Ni₂Si₃ (space group P6₃/mmc, #194) | PBEsol | DOS within ~0.2 eV of E_F: 0.275 states/eV per atom | Hill shear modulus: 66.38 GPa | Hill Young's modulus E_H: 176.6 GPa | elastic stiffness constant C11: 246.9 GPa | elastic stiffness constant C12: 179.8 GPa | elastic stiffness constant C13: 87.48 GPa
Sr2Ca2Ru4SiGe3 (space group I4mm), +0.8% biaxial strain in the (001) plane | MACE-MPA-0 (machine-learned potential) (remark: without LO-TO splitting) | highest Γ-point phonon frequency: 328 cm-1